## pristine Cu(111), (cyclopentadienyl)tris(dimethylamido)hafnium adsorbed on a full inhibitor layer of acetic acid (bound by AcOH → C2H3O2* + ½ H2; 6.7 per nm²), 1.48 nm² cell, gas at 10 Pa
transition-state theory on rev-vdW-DF2//r2SCAN+rVV10 results
remark: not checked against measurements; with estimated vibrations
log10 of the equilibrium fractional coverage by the intact molecule at 250 °C, ignoring reactions: -11.3

## a-SiO₂ with a surface OH coverage of 4.1 per nm², tris(dimethylamino)silane adsorbed on a full inhibitor layer of (dimethylamino)trimethylsilane (bound by SiMe3(NMe2) + H* → SiC3H9* + C2H7N; 2.8 per nm²), less one molecule per cell,, 1.45 nm² cell, gas at 10 Pa
transition-state theory on r2SCAN+rVV10 results
remark: not checked against measurements; one patch of a glass that a learned potential made; the slab has a lower form; with estimated vibrations
log10 of the equilibrium fractional coverage by the intact molecule at 250 °C, ignoring reactions: -8.4

## pristine W(110), tetrakis(dimethylamido)hafnium adsorbed on a full inhibitor layer of methoxytrimethylsilane (bound by SiMe3(OMe) → SiC4H11O* + ½ H2; 2.7 per nm²), 1.48 nm² cell, gas at 10 Pa
transition-state theory on rev-vdW-DF2//r2SCAN+rVV10 results
remark: not checked against measurements; with estimated vibrations
log10 of the equilibrium fractional coverage by the intact molecule at 250 °C, ignoring reactions: -11.1

## pristine Ru(0001), trimethylaluminium adsorbed on a full inhibitor layer of (dimethylamino)trimethylsilane (bound by SiMe3(NMe2) → SiC5H14N* + ½ H2; 1.9 per nm²), 1.57 nm² cell, gas at 10 Pa
transition-state theory on rev-vdW-DF2//r2SCAN+rVV10 results
remark: not checked against measurements; the inhibitors move aside, over an unknown barrier; with estimated vibrations
log10 of the equilibrium fractional coverage by the intact molecule at 250 °C, ignoring reactions: -7.9

## pristine TiN(100), MoOCl4 adsorbed on a full inhibitor layer of butylphosphonic acid (bound by BuPO3H2 → PC4H10O3* + ½ H2; 5.6 per nm²), less one molecule per cell,, 1.78 nm² cell, gas at 10 Pa
transition-state theory on rev-vdW-DF2//r2SCAN+rVV10 results
remark: not checked against measurements; each molecule is taken to wait as the bound ion; the adsorbed precursor is ionized, so this holds only at about one per cell; with estimated vibrations
log10 of the equilibrium fractional coverage by the intact molecule at 400 °C, ignoring reactions: -2.7

## a-Si₃N₄ slab terminated by NH₂ (4.3 nm⁻²) and NH (4.3 nm⁻²), RuO4 adsorbed on a full inhibitor layer of hexafluoroacetylacetone (enol) (bound by Hhfac + NH2* → C5HO2F6* + NH3; 1.7 per nm²), 1.16 nm² cell, gas at 10 Pa
transition-state theory on HSE06-D3(BJ)//r2SCAN+rVV10 results
remark: not checked against measurements; one patch of a glass that a learned potential made; the slab has a lower form; with estimated vibrations
log10 of the equilibrium fractional coverage by the intact molecule at 250 °C, ignoring reactions: -8.7

## bare amorphous Al2O3, (dimethylamino)trimethylsilane adsorbed, 1.11 nm² cell, gas at 10 Pa
transition-state theory on rev-vdW-DF2//r2SCAN+rVV10 results
remark: this method missed its lab check on desorption; one patch of a glass that a learned potential made
log10 of the equilibrium fractional coverage by the intact molecule at 250 °C, ignoring reactions: -0.1

## a-HfO₂ with a surface OH coverage of 6.7 per nm², tetrakis(dimethylamido)hafnium adsorbed on a full inhibitor layer of 1,2,4-triazole (bound by triazole + OH* → C2H2N3* + H2O; 4.2 per nm²), less one molecule per cell,, 1.19 nm² cell, gas at 10 Pa
transition-state theory on HSE06-D3(BJ)//r2SCAN+rVV10 results
remark: not checked against measurements; one patch of a glass that a learned potential made; with estimated vibrations
log10 of the equilibrium fractional coverage by the intact molecule at 250 °C, ignoring reactions: -10.8